At the DFT (r2SCAN) level, Br added to a Si dangling bond backed by two C and one N, near the interface between nitrided SiO2 and the (11-20) face of 4H-SiC (0.7 Å into the 4H-SiC from interface 2) (remark: one site in one model; shallow levels aren't counted; a lower structure may be missing) shows a q (stable for all EF in the 4H-SiC gap) of 0.00 e.